First-principles data

Formula, System, Functional, Remark, Result
amorphous SiO2 with 4.1 OH per nm², "reaction Ru(C6H6)(chd) → Ru(C6H6)* + chd (Ru(C6H6)(chd) = (benzene)(1,3-cyclohexadiene)ruthenium) at a full inhibitor layer of bis(dimethylamino)dimethylsilane (bound by SiMe2(NMe2)2 + H* → SiC4H12N* + C2H7N; 2.1 per nm²), less one molecule per cell,, 1.45 nm² cell", r2SCAN+rVV10, "not checked against measurements; from a constrained structure, not a true saddle; one patch of a glass that a learned potential made; the constraint may raise the top; the reference layer relaxed to a lower form; the slab has a lower form; the true top may be higher", "apparent barrier (transition state vs. separated reactants) 2.94 eV; Ea from the adsorbed state 3.73 eV; inhibitor-induced shift in transition-state energy (inhibited minus uninhibited surface, each at its best site) 2.33 eV"
bare Ru(0001), "reaction HfCl4 → HfCl3* + Cl* at a full inhibitor layer of CF3COOH (bound by CF3COOH → C2O2F3* + ½ H2; 6.3 per nm²), less one molecule per cell,, 1.57 nm² cell", r2SCAN+rVV10, "not checked against measurements; from a constrained structure, not a true saddle; includes a rearrangement of the surface; the inhibitors move aside, over an unknown barrier; the top may be a constrained point on the way into the layer", "apparent barrier (transition state vs. separated reactants) 0.22 eV; inhibitor-induced shift in transition-state energy (inhibited minus uninhibited surface, each at its best site) 3.04 eV"
amorphous Al₂O₃ film surface with an areal OH density of 7.2/nm², "reaction O-H* + AlMe2(OiPr) → O-AlMe(OiPr)* + CH4 (AlMe2(OiPr) = isopropoxodimethylaluminium), slab cell with a surface area of 1.11 nm²", r2SCAN+rVV10, this method missed its lab check on barriers; one patch of a glass that a learned potential made; the slab has a lower form, apparent barrier (transition state vs. separated reactants) -1.90 eV
amorphous Si3N4 with 4.3 NH2 and 4.3 NH per nm², "reaction [C5H7O2]* + Mo(NtBu)2(NMe2)2 → NMe2* + [C5H7O2]Mo(NtBu)2(NMe2) (Mo(NtBu)2(NMe2)2 = bis(tert-butylimido)bis(dimethylamido)molybdenum) at a full inhibitor layer of acetylacetone (enol) (bound by Hacac + NH2* → C5H7O2* + NH3; 3.4 per nm²), 1.16 nm² cell", r2SCAN+rVV10, "not checked against measurements; from a constrained structure, not a true saddle; its edge-sharing tetrahedra may be unusually reactive; one patch of a glass that a learned potential made; the slab has a lower form", apparent barrier (transition state vs. separated reactants) 4.70 eV
amorphous HfO₂ film surface with an areal OH density of 6.7/nm², "reaction O-H* + Hf(NEtMe)4 → O-Hf(NEtMe)3* + HNEtMe (Hf(NEtMe)4 = tetrakis(ethylmethylamido)hafnium) at a full inhibitor layer of acetylacetone (enol) (bound by Hacac + OH* → C5H7O2* + H2O; 3.3 per nm²), less one molecule per cell,, slab cell with a surface area of 1.19 nm²", rev-vdW-DF2//r2SCAN+rVV10, not checked against measurements; one patch of a glass that a learned potential made, "apparent barrier (transition state vs. separated reactants) 1.05 eV; inhibitor-induced shift in transition-state energy (inhibited minus uninhibited surface, each at its best site) 2.81 eV; reaction energy from the separated reactants to the adsorbed products 1.08 eV; ΔEr for non-interacting reactants going to non-interacting products 1.28 eV"
clean W(110), "reaction [S]* + Hf(NMe2)4 → NMe2* + [S]Hf(NMe2)3* (Hf(NMe2)4 = tetrakis(dimethylamido)hafnium) at a full inhibitor layer of butanethiol (bound by BuSH → C4H9* + S* + ½ H2; 2.7 per nm²), slab cell with a surface area of 1.48 nm²", optB88-vdW//r2SCAN+rVV10, "not checked against measurements; from a constrained structure, not a true saddle", apparent barrier (transition state vs. separated reactants) -0.14 eV; Ea from the adsorbed state 0.96 eV